Simulation summary

4H-SiC, substitutional Co on the Si site, 4H polytype, charge -2, spin 3/2, on the hexagonal site of Si, about C3v symmetry, nucleus: C with 3 Si at 1.82 Å and 1 Co at 2.03 Å, 2.03 Å from the atom with the most spin / hybrid DFT (HSE06) / principal ¹³C hyperfine value (smallest in size): -1.07 MHz / principal ¹³C hyperfine value (middle in size): -1.07 MHz / principal ¹³C hyperfine value (largest in size): 3.98 MHz / core-polarization part of the isotropic ¹³C hyperfine coupling: -0.52 MHz